Computed values

According to GAM, CsTl4I5 (space group Immm) (remark: doubtful: it includes the strain energy of another functional's geometry) has a formation energy of -0.99 eV/atom. According to MACE-MPA-0 (machine-learned potential), SnHf<sub>4</sub>Se<sub>9</sub>Te (space group #8) (remark: doubtful: it includes the strain energy of another functional's geometry) has a formation energy of -1.08 eV/atom. According to rev-vdW-DF2, intermetallic TaNb<sub>2</sub> (space group #139) (remark: doubtful: it includes the strain energy of another functional's geometry) has a formation energy of 0.00 eV/atom. At the DFT-LDA level, intermetallic RuSn<sub>8</sub> (space group #189) (remark: doubtful: it includes the strain energy of another functional's geometry) shows a formation energy of -0.04 eV/atom. At the DFT (PBEsol) level, copper titanium germanide (CuTiGe) (space group #186) shows a formation energy of -0.46 eV/atom. At the HSE06+D3(BJ) level, WNbS<sub>2</sub>Se<sub>2</sub> (space group #12) (remark: doubtful: it includes the strain energy of another functional's geometry) shows a formation energy of -0.94 eV/atom. At the r2SCAN+D3(BJ) level, CuC<sub>4</sub>NH<sub>3</sub>I (space group #2) shows a formation energy of -0.11 eV/atom. According to OFR2, intermetallic Mo<sub>2</sub>Ir<sub>3</sub>Pt<sub>3</sub> (space group #6) has a formation energy of -0.23 eV/atom. According to PET-OMat-S (machine-learned potential), intermetallic Pd<sub>6</sub>Ag<sub>2</sub>Cu<sub>3</sub> (space group #166) has a formation energy of -0.07 eV/atom. At the rMS-RPBEl level, intermetallic Ir<sub>3</sub>Co<sub>5</sub>Ni<sub>2</sub> (space group #156) (remark: doubtful: it includes the strain energy of another functional's geometry) shows a formation energy of 0.07 eV/atom. At the DFT (r2SCAN) level, ZrCaGe<sub>2</sub>O<sub>7</sub> (space group #5) shows a formation energy of -2.71 eV/atom. At the BEEF-vdW level, nickel palladium carbide (NiPd<sub>5</sub>C<sub>2</sub>) (space group #5) (remark: doubtful: it includes the strain energy of another functional's geometry) shows a formation energy of 0.19 eV/atom. At the r2SCAN+rVV10 level, MoW<sub>3</sub>S<sub>4</sub>Te<sub>4</sub> (space group #8) shows a formation energy of -0.55 eV/atom. At the DFT (r2SCAN) level, TiCs<sub>2</sub>ClBr<sub>5</sub> (space group #107) shows a formation energy of -1.93 eV/atom. According to DFT (r2SCAN), magnesium boride (Mg<sub>2</sub>B) (space group #164) has a formation energy of -0.07 eV/atom. According to DFT (r2SCAN), K<sub>3</sub>BP<sub>2</sub> (space group #15) has a formation energy of -0.55 eV/atom.